Simulation summary

formula & case & functional & remark & Ir 4f7/2 core-level binding energy relative to E$_F$ (calibrated against one experimental peak) [eV] & ΔE$_B$(Ir 4f7/2) relative to the substrate line [eV] \\
\hline
(2×2) phase of fcc-site O on Ir(111) at 1/4 ML coverage & surface Ir atom (bonded to 9 Ir, and to O of the adsorbate; 1.2 Å below the adsorbate-free surface's top heavy atom) beside reacted HCHO (split into CHO (on Ir and O) and H (on Ir)), at a coverage of 0.98/nm² & PBEsol ΔSCF on r2SCAN+rVV10 geometries & other products may be lower & 60.62 & -0.19 \\